DFT results

LAK on r2SCAN geometries gives an O atom (bonded to 3 In and 1 Ga; 2.97 Å from the defect) at interstitial H (charge -1; as a hydroxyl; nearest metals In at 2.6 Å, In at 2.7 Å, In at 2.7 Å, In at 2.8 Å and In at 2.9 Å) in amorphous oxide with a metal composition of In:Ga:Zn = 10:1:1 (remark: such values missed their lab check; a learned potential made the glass; it may ionize in a larger cell; metals trap two of the electrons, and in HSE06 such forms are almost never as stable as charge +1) a nuclear quadrupole coupling constant C_Q of ¹⁷O of -2.29 MHz.
ωB97M(2)//PBE0-D3(BJ) predicts that gaseous Fe(nacnac)3 (nacnac: N,N'-dimethyl-2,4-pentanediiminato) (remark: a ground state's spin is unsure) has an energy of the sextet relative to the doublet of 102.7 kJ/mol and an energy of the quartet relative to the doublet of 100.0 kJ/mol.